* clean molybdenum (110) surface, MoO2Cl2 adsorbed on a full inhibitor layer of butanoic acid (bound by nPrCOOH → C4H7O* + O* + ½ H2; 3.9 per nm²), cell footprint 1.54 nm², gas pressure set to 10 Pa: transition-state theory on rev-vdW-DF2//r2SCAN+rVV10 (remark: not checked against measurements; it binds more strongly between the inhibitors; the inhibitors move aside, over an unknown barrier; with estimated vibrations) log10 θeq of the intact molecule at 400 °C, neglecting reactions -8.2
* gas-phase dissociative electron attachment e⁻ + HNEtMe → NEtMe⁻ + H, parent molecule: ethylmethylamine: B2GP-PLYP-D3(BJ)//ωB97X-D3(BJ) (remark: not checked against measurements) thermodynamic threshold (T = 0 K) 3.28 eV